{"formula": "ordered Mg0.5Zn0.5O", "sg": "R-3m", "case": "-1% uniaxial strain parallel to [0001]", "xc": "DFT-PBEsol", "remark": "without LO-TO splitting", "top optical phonon [cm⁻¹]": 616}
{"formula": "Zn4Te3Se", "sg": "P-43m", "xc": "DFT (LDA)", "remark": "without LO-TO splitting", "top optical phonon [cm⁻¹]": 201}
{"formula": "cubic Laves phase PbAu2", "case": "biaxially strained by +2.4% in the (110) plane", "xc": "DFT-PBEsol", "remark": "without LO-TO splitting", "top optical phonon [cm⁻¹]": 180}
{"formula": "ordered W0.5Mo0.5O3", "sg": "P4/mmm", "xc": "PET-MAD-S 1.6 (machine-learned potential)", "remark": "without LO-TO splitting", "top optical phonon [cm⁻¹]": 891}